DFT results

Cs2CeCl6 (dicesium cerium hexachloride) (P-3m1) by r²SCAN -> formation energy from the elements -2.37 eV per atom [expt.: Cs2CeCl6 (phase not stated): formation enthalpy = -1974.1 kJ/mol (298 K)]
CsCoO2 (P212121) by r2SCAN+rVV10 -> average volume per atom 17.5 Å^3/atom
P2NBrCl6 (C2/c) by r2SCAN+D4 -> net magnetization 0.00 μB/atom
Cs2GeI2Br4 (Cmmm) by HSEsol -> theoretical E_g (direct) 1.05 eV, theoretical energy gap including spin-orbit interaction 0.94 eV, theoretical density 4.60 g/cm3, E_hull (compound itself excluded from the hull) 20 meV atom⁻¹
NaMgF3 (R3c) by PBE0 -> net magnetization 0.00 μB/atom
Zr2RuCd (P4/mmm) by r²SCAN -> formation energy from the elements -0.37 eV per atom
Li3Ru2F12 (Cmm2) by r2SCAN+rVV10 -> theoretical density 3.91 g/cm3, energy of cohesion 4.16 eV per atom, density of states at the Fermi level 0.541 per eV per atom
LiGaGe (P63mc) by HSE06 -> theoretical E_g (direct) 0.10 eV
La4ThP3S2 (I4/mmm) by r²SCAN -> net magnetization 0.00 μB/atom
La4Ni3O9 (Immm) by r2SCAN+U -> theoretical density 7.01 g/cm3, E_hull (compound itself excluded from the hull) 100 meV atom⁻¹
AlTiTaO6 (P42nm) by r²SCAN -> bulk elastic modulus 228 GPa
LiCdMn2Se4 (I-4) by PBE -> formation energy from the elements -0.58 eV per atom
USb (uranium monoantimonide) (R-3m) by r2SCAN+rVV10 -> formation energy from the elements -0.66 eV per atom [expt.: USb (Fm-3m): formation enthalpy = -138.5 kJ/mol (298.15 K, direct reaction calorimetry)]
Hf4Co2In4Sn (P2/m) by r²SCAN -> maximum on-site magnetic moment 1.04 μ_B, magnetization 0.00 T, abs((N_↑ − N_↓)/(N_↑ + N_↓)) at E_F 0.0 %, energy change from FM to the most stable non-FM ordering -35 meV per magnetic atom
Th2OSe3 (P-3m1) by r2SCAN+rVV10 -> theoretical density 7.06 g/cm3, E_hull (compound itself excluded from the hull) 215 meV atom⁻¹, energy of cohesion 6.38 eV per atom
CsRu(PO4)2 (P-3m1) by r²SCAN -> net magnetization 0.00 μB/atom
Li4Ta4S11 (C2/m) by r²SCAN -> net magnetization 0.00 μB/atom
NaTlTe2 (I4/mcm) by r2SCAN+rVV10 -> formation energy from the elements -0.51 eV per atom
Cs2NbBr6 (I4/mmm) by HSE06 -> theoretical E_g (direct) 1.45 eV
Gd2Mn2C3 (C2/m) by r²SCAN (remark: the magnetic order is undecided) -> net magnetization 0.00 μB/atom
MgNiO2 (R-3m) by r2SCAN+U -> theoretical E_g (direct) 4.06 eV
ZnAl2S4 (zinc aluminum sulfide) (R3m) by HSE06 -> theoretical E_g (direct) 1.74 eV
Sn (elemental tin) (P43212) by PBE -> formation energy from the elements 0.06 eV per atom [expt.: Sn (α, cubic, Fd-3m): formation enthalpy = -2 kJ/mol, or -0.021 eV/atom (relative to β-Sn)]
K2MnBr6 (P4/mnc) by r2SCAN+rVV10 -> theoretical E_g (direct) 0.79 eV
CrB3P5 (P3m1), compare: mixture by RPBE -> RPBE equilibrium volume 12.92 Å^3/atom, formation energy computed using the RPBE functional -0.353 eV per atom
Ca2Ag (Pnma) by r²SCAN -> theoretical density 3.42 g/cm3, E_hull (compound itself excluded from the hull) 11 meV atom⁻¹, energy of cohesion 2.57 eV per atom, density of states at the Fermi level 0.70 per eV per atom
LuCuTe2 (P63mc) by HSE06 -> theoretical E_g (direct) 2.03 eV
ZnFe2Se4 (I-4) by r²SCAN -> maximum on-site magnetic moment 3.46 μ_B, magnetization 0.00 T, energy change from FM to the most stable non-FM ordering -455 meV per magnetic atom
CaO2 (calcium dioxide) (C2/c) by r²SCAN -> shear modulus G 48 GPa, tensile modulus 123 GPa
BaZn(CO3)F2 (P63/m) by r²SCAN -> net magnetization 0.00 μB/atom
KCaP (P63/mmc) by HSEsol -> theoretical band gap 1.64 eV
VFeCoBe (R-3m) by r²SCAN -> formation energy from the elements -0.18 eV per atom